- K3Ac2PuO6 (C2/m): r2SCAN+U energy above the convex hull 11 meV/atom, ρ 6.55 g/cm3
- NH4FeBP2O8(OH) (P2_1/c): r2SCAN+U mean net atomic charge of N from Bader analysis -1.16 e, mean net atomic charge of H from Bader analysis 0.53 e, mean net atomic charge of Fe from Bader analysis 2.06 e, mean net atomic charge of B from Bader analysis 2.45 e, mean net atomic charge of P from Bader analysis 3.89 e, mean net atomic charge of O from Bader analysis -1.53 e
- H2SO4 (P2_1/c): r2SCAN+rVV10 nearest-neighbour bond length d(H–O) 0.99 angstrom, nearest-neighbour bond length d(S–O) 1.43 angstrom
- K2CuMnCl5 (Cmc21): r2SCAN+U+rVV10 mean net atomic charge of K from Bader analysis 0.85 e, mean net atomic charge of Cu from Bader analysis 0.61 e, mean net atomic charge of Mn from Bader analysis 1.45 e, mean net atomic charge of Cl from Bader analysis -0.76 e